Calculated properties

α-alumina, Si_Al-Mg_Al associate, charge +1, spin 1/2, about C1 symmetry, nucleus: Al with 6 O at 1.83 to 2.05 Å, 2.05 Å from the atom with the most spin by DD-PBE0 on HSE06 geometries (remark: the isotropic part lacks core polarization) -> a_iso(²⁷Al) -9.38 MHz, axial part b of the aluminum-27 hyperfine interaction (A∥ = A_iso + 2b) 0.95 MHz
wurtzite AlN in P63mc, C on N's site next to C on N's site, charge +1, spin 1/2, about Cs symmetry, nucleus: Al with 3 N at 1.89 Å and 2 C at 1.94 to 2.30 Å, 1.94 Å from the atom with the most spin by HSE (remark: this charge is never the stable one; the isotropic part lacks core polarization) -> a_iso(²⁷Al) -8.93 MHz, axial part b of the aluminum-27 hyperfine interaction (A∥ = A_iso + 2b) -0.60 MHz